First-principles data

When InTe (I4/mcm) is measured, the thermal conductivity is 0.5 W/(m K) (300 K, lattice part, approximate). When InTe (indium monotelluride) (P63/mmc) is calculated with Boltzmann equation in r2SCAN+rVV10, the coherence fraction κC/(κP + κC) at 300 K from r2SCAN BTE calculations is 0.49 %, the ratio of κL in the most conductive direction to that in the least conductive at 300 K (Boltzmann transport, r²SCAN) is 5.82, the lattice thermal conductivity along the least conductive direction at 300 K (BTE, r2SCAN) is 1.32 W/m-K, the ⟨Γ/ω⟩ (phonon BTE, r2SCAN, 300 K) is 1.10 % and the average lattice thermal conductivity at 300 K from the Boltzmann transport equation with r2SCAN is 5.55 W/m-K.
We ran r2SCAN+rVV10 on Cd2ZnTe2Se (P3m1) and found that its ρ is 5.71 g/cm³, its energy above the lowest-energy combination of other phases is 37 meV per atom and its cohesive energy Ec is 2.59 eV/atom.
In experiments on LiCl (NaCl structure, Fm-3m), the band gap is 9.4 eV. When wurtzite lithium chloride is calculated with DD-r2SCANH, the computed band gap is 9.59 eV.
We ran r2SCAN+U on CaV3O8 (P21/m) and found that its enthalpy of formation is -2.58 eV/atom.